First-principles data

| crystal | case | theory | remark | result |
|---|---|---|---|---|
| a regular Si-O bond near the interface of monoclinic HfO2(001) on amorphous SiO2 | 0.6 Å into the amorphous SiO2 from interface 1, total charge 0, reaction: Si-O + HF → Si-F + H-O | r2SCAN + harmonic transition-state theory | one path at one site in one model; the bonds that change differ from those named; an end point may not be fully relaxed; only H's modes are counted, with one too many at the saddle; no tunnelling; not checked against measurements | forward H/D kinetic isotope effect at 125 °C 1.5; forward H/D kinetic isotope effect at 400 °C 1.3 |
| near-interface O dangling-bond defect backed by a single Si, for SiO$_{2}$ on Si(110) | 5.7 Å into the amorphous SiO2 from interface 1, total charge 0, reaction: O-H + H′2 → O-H′ + HH′ | r2SCAN + harmonic transition-state theory | one path at one site in one model; only H's modes are counted; no tunnelling; the same calculation in HSE06 missed its lab check | forward H/D kinetic isotope effect at 125 °C 2.9; forward H/D kinetic isotope effect at 400 °C 2.5; hydrogen-to-deuterium isotope effect on the backward reaction rate at 125 °C 2.9; hydrogen-to-deuterium isotope effect on the backward reaction rate at 400 °C 2.5 |
| a Si dangling bond (backed by one Ge, one O and one Si) near the interface of SiO2 on Si0.5Ge0.5(001) strained to Si | 0.7 Å into the Si0.5Ge0.5 from interface 2, total charge -1, reaction: Si-H → H in one of that atom's back bonds | r2SCAN + harmonic transition-state theory | one path at one site in one model; a carrier stays in the bands, so the reacting atoms have another charge; only H's modes are counted, with one too many at the saddle; no tunnelling; the same calculation in HSE06 missed its lab check | forward H/D kinetic isotope effect at 125 °C 1.4; forward H/D kinetic isotope effect at 400 °C 1.2 |